DFT results

the Sc-Zr compound Sc$_{3}$Zr (space group Cmmm, no. 65) was studied in DFT (PBEsol), where its E$_{form}$ equals 0.03 eV/atom.
WMoSSe3 (space group P3m1) was studied in rVV10, where its E$_{form}$ equals -0.61 eV/atom.
Within r2SCAN meta-GGA, the molybdenum tin oxide Mo$_{6}$Sn$_{2}$O (space group P-3m1, no. 164) is found to have an E$_{form}$ of -0.01 eV/atom.
Within rev-vdW-DF2, the lutetium scandium zirconium phosphide Lu$_{2}$ScZrP$_{4}$ (space group P2/m, no. 10) (remark: doubtful: it includes the strain energy of another functional's geometry) is found to have an E$_{form}$ of -1.57 eV/atom.
Within DFT (PBEsol), the scandium zirconium carbide Sc$_{4}$ZrC$_{4}$ (space group I4/m, no. 87) is found to have an E$_{form}$ of -0.47 eV/atom.
CaPtH₄ (space group #71) was studied in RPA@r2SCAN, where its E$_{form}$ equals -0.46 eV/atom.
Within vdW-DF-cx, Pd2InSn (space group P4/mmm) is found to have an E$_{form}$ of -0.45 eV/atom.
Within SevenNet-l3i5 (machine-learned potential), Ba₂AgCuTe₂F₂ (space group P4̄m2, #115) is found to have an E$_{form}$ of -1.96 eV/atom.